DFT results

With DFT-r2SCAN, we obtain for intermetallic SrPtSn (Pnma) an absorption of a small sphere in water (400 to 700 nm) of 22 μm²/μm³ and an absorption of a small sphere in water (700 to 1350 nm) of 7.3 μm²/μm³.
Calculations on lanthanum yttrium phosphide (LaY2P) (R-3m) with r2SCAN+rVV10 yield an absorption of a small sphere in water (400 to 700 nm) of 26 μm²/μm³ and an absorption of a small sphere in water (700 to 1350 nm) of 7.9 μm²/μm³.
With r2SCAN+rVV10, we obtain for rubidium scandium gold antimonide (RbScAu2Sb2) (P-3m1) an absorption of a small sphere in water (400 to 700 nm) of 15 μm²/μm³ and an absorption of a small sphere in water (700 to 1350 nm) of 4.0 μm²/μm³.
With DFT-r2SCAN, we obtain for Y6As5F (C2/m) an absorption of a small sphere in water (400 to 700 nm) of 11 μm²/μm³ and an absorption of a small sphere in water (700 to 1350 nm) of 14 μm²/μm³.
Calculations on La2Pd2SiAs (P-6m2) with DFT-r2SCAN yield an absorption of a small sphere in water (400 to 700 nm) of 18 μm²/μm³ and an absorption of a small sphere in water (700 to 1350 nm) of 7.0 μm²/μm³.
With DFT-r2SCAN, we obtain for intermetallic LaAlSn2 (P4/mmm) an absorption of a small sphere in water (400 to 700 nm) of 14 μm²/μm³ and an absorption of a small sphere in water (700 to 1350 nm) of 2.6 μm²/μm³.
With DFT-r2SCAN, we obtain for BaCa2Pd (Cmcm) an absorption of a small sphere in water (400 to 700 nm) of 43 μm²/μm³ and an absorption of a small sphere in water (700 to 1350 nm) of 7.0 μm²/μm³.
With DFT-r2SCAN, we obtain for intermetallic VNi3Al2 (P4/mmm) an absorption of a small sphere in water (400 to 700 nm) of 15 μm²/μm³ and an absorption of a small sphere in water (700 to 1350 nm) of 6.9 μm²/μm³.
Calculations on magnesium palladium phosphide (Mg2Pd21P6) (Fm-3m) with DFT-r2SCAN yield an absorption of a small sphere in water (400 to 700 nm) of 21 μm²/μm³ and an absorption of a small sphere in water (700 to 1350 nm) of 4.4 μm²/μm³.
With DFT-r2SCAN, we obtain for intermetallic Y6RuRh5 (Cmmm) an absorption of a small sphere in water (400 to 700 nm) of 23 μm²/μm³ and an absorption of a small sphere in water (700 to 1350 nm) of 6.2 μm²/μm³.
With DFT-r2SCAN, we obtain for RhAuZn6 (Fmmm) an absorption of a small sphere in water (400 to 700 nm) of 15 μm²/μm³ and an absorption of a small sphere in water (700 to 1350 nm) of 3.3 μm²/μm³.
With DFT-r2SCAN, we obtain for lithium gold germanide (Li2AuGe) (F-43m) an absorption of a small sphere in water (400 to 700 nm) of 34 μm²/μm³ and an absorption of a small sphere in water (700 to 1350 nm) of 3.3 μm²/μm³.
With r2SCAN+rVV10, we obtain for La5PTe5 (C2/m) an absorption of a small sphere in water (400 to 700 nm) of 6.7 μm²/μm³ and an absorption of a small sphere in water (700 to 1350 nm) of 11 μm²/μm³.
Calculations on intermetallic FePd2 (Immm) with DFT-r2SCAN yield an absorption of a small sphere in water (400 to 700 nm) of 12 μm²/μm³ and an absorption of a small sphere in water (700 to 1350 nm) of 4.5 μm²/μm³.
Calculations on PtAu3In2 (C2/m) with DFT-r2SCAN yield an absorption of a small sphere in water (400 to 700 nm) of 21 μm²/μm³ and an absorption of a small sphere in water (700 to 1350 nm) of 2.6 μm²/μm³.
Calculations on intermetallic Ag7Zn2Ga2 (Imm2) with DFT-r2SCAN yield an absorption of a small sphere in water (400 to 700 nm) of 18 μm²/μm³ and an absorption of a small sphere in water (700 to 1350 nm) of 2.3 μm²/μm³.